| Compound | Symmetry | Functional | Result |
|---|---|---|---|
| InGaN2 | P3m1 | DFT (PBE) | C33 283.6 GPa; C44 59.18 GPa; VRH Poisson's ratio 0.286; Vickers hardness predicted by an empirical model 10.51 GPa; longitudinal sound speed in the polycrystalline material 6.038 km/s; shear sound speed (polycrystalline) 3.304 km/s |
| GaScO3 | R3 | DFT (PBEsol) | C33 232.1 GPa; C44 56.28 GPa |
| rutile HfO2 | P42/mnm | DFT-LDA | C33 508.4 GPa; C44 108.3 GPa |
| ReSSe | P-3m1 | optB88-vdW | C33 61.13 GPa; C44 13.00 GPa; VRH Poisson's ratio 0.317 |
| Cd2Bi2Se5 | P-3m1 | rev-vdW-DF2 | C33 52.09 GPa; C44 24.12 GPa; VRH Poisson's ratio 0.272 |
| InAg3O2 | R-3m | DFT (PBE) | C33 70.50 GPa; C44 4.21 GPa |
| ordered Sn0.25Si0.75 | P-4m2 | DFT (PBE) | C33 119.4 GPa; C44 59.90 GPa; VRH Poisson's ratio 0.220; Vickers hardness predicted by an empirical model 7.361 GPa; longitudinal sound speed in the polycrystalline material 6.255 km/s; shear sound speed (polycrystalline) 3.747 km/s |
| CsTlTiCl6 | P3m1 | DFT (PBEsol) | C33 11.89 GPa; C44 2.90 GPa; VRH Poisson's ratio 0.278; longitudinal sound speed in the polycrystalline material 2.108 km/s; shear sound speed (polycrystalline) 1.169 km/s; θD from elastic constants 128.1 K |